the rhombohedral Zr3C2(11-20) surface (No. 166) (6.6-Å-thick slab) was studied in HSE06 hybrid DFT (remark: doubtful: it includes the strain energy of another functional's geometry), where its γ_surf equals 2.7 J m-2. Within r2SCAN meta-GGA, the tetragonal K2CdGeSe4(1 0 0) surface (No. 82) (11.3-Å-thick slab) is found to have a γ_surf of 0.3 J m-2. the orthorhombic Cu2NiO3(0 1 0) surface (No. 59) (14.0-Å-thick slab) was studied in DFT (PBEsol) (remark: not the ground state), where its γ_surf equals 1.0 J m-2. the hexagonal CsZnAs(11-20) surface (No. 187) (8.4-Å-thick slab) was studied in r2SCAN+SOC, where its γ_surf equals 0.3 J m-2. Within PET-OMat-S (machine-learned potential), the (10-11) surface of YFe6Si6 (P6/mmm) (11.1 Å film) is found to have a γ_surf of 1.9 J m-2. Within PET-OMAD-S (machine-learned potential), the orthorhombic La4As2TeS(1 1 0) surface (No. 74) (15.3-Å-thick slab) is found to have a γ_surf of 0.5 J m-2. The (100) surface of Co2PdSi2 (P4/mbm) (6.6 Å film) was studied in vdW-DF-C09 (remark: doubtful: it includes the strain energy of another functional's geometry), where its γ_surf equals 2.8 J m-2. Within DFT (PBEsol), the monoclinic BaCoTe2O8(1 0 0) surface (No. 12) (12.7-Å-thick slab) is found to have a γ_surf of 0.2 J m-2. Within DFT (PBEsol), the orthorhombic CaNiIn4(1 1 0) surface (No. 63) (12.7-Å-thick slab) is found to have a γ_surf of 0.9 J m-2. Within HSE06 hybrid DFT, the tetragonal V3PdCu(1 1 0) surface (No. 107) (4.2-Å-thick slab) (remark: doubtful: it includes the strain energy of another functional's geometry) is found to have a γ_surf of 2.1 J m-2. The (101) surface of NiBi4 (P4/nbm) (9.0 Å film) was studied in DFT-LDA (remark: doubtful: it includes the strain energy of another functional's geometry), where its γ_surf equals 0.6 J m-2. Within PBEsol+SOC, the hexagonal Pd3Cu(0001) surface (No. 194) (11.1-Å-thick slab) is found to have a γ_surf of 1.6 J m-2. Within HISS, the hexagonal iridium(0001) surface (No. 194) (11.1-Å-thick slab) (remark: doubtful: it includes the strain energy of another functional's geometry) is found to have a γ_surf of 3.1 J m-2. Within rigid-ion Morse (force field), the monoclinic ZrSi2O6(0 0 1) surface (No. 15) (10.2-Å-thick slab) is found to have a γ_surf of 2.2 J m-2. Within HSEsol, the cubic NiSbTe(0 0 1) surface (No. 198) (12.5-Å-thick slab) (remark: doubtful: it includes the strain energy of another functional's geometry) is found to have a γ_surf of 0.6 J m-2. Within HSE06 hybrid DFT, the tetragonal BaSr3Pd(1 0 0) surface (No. 107) (12.1-Å-thick slab) (remark: doubtful: it includes the strain energy of another functional's geometry) is found to have a γ_surf of 0.4 J m-2. the tetragonal LaPdSb2(1 0 0) surface (No. 129) (4.5-Å-thick slab) was studied in DFT (PBEsol), where its γ_surf equals 0.9 J m-2. the tetragonal gallium(III) antimonide(1 0 0) surface (No. 119) (13.6-Å-thick slab) was studied in DFT-LDA (remark: doubtful: it includes the strain energy of another functional's geometry), where its γ_surf equals 0.5 J m-2. Within PET-OMAD-S (machine-learned potential), the tetragonal Hf4RhCu(1 0 1) surface (No. 123) (12.2-Å-thick slab) is found to have a γ_surf of 2.2 J m-2. Within OFR2, the tetragonal zirconium titanate(1 0 0) surface (No. 113) (7.1-Å-thick slab) (remark: doubtful: it includes the strain energy of another functional's geometry) is found to have a γ_surf of 1.1 J m-2. Within HSE06 hybrid DFT, the cubic PtNiAl2(1 1 0) surface (No. 225) (4.2-Å-thick slab) (remark: doubtful: it includes the strain energy of another functional's geometry) is found to have a γ_surf of 1.5 J m-2. the tetragonal Fe4CoSi(1 0 1) surface (No. 123) (10.6-Å-thick slab) was studied in N12 (remark: doubtful: it includes the strain energy of another functional's geometry), where its γ_surf equals 2.8 J m-2. Within DFT (PBEsol), the (11-20) surface of Mg2Ti4CN (P-3m1) (4.6 Å film) is found to have a γ_surf of 2.1 J m-2. Within r2SCAN meta-GGA, the orthorhombic manganese(II) orthogermanate(0 1 0) surface (No. 55) (13.9-Å-thick slab) (remark: not the ground state) is found to have a γ_surf of 1.2 J m-2.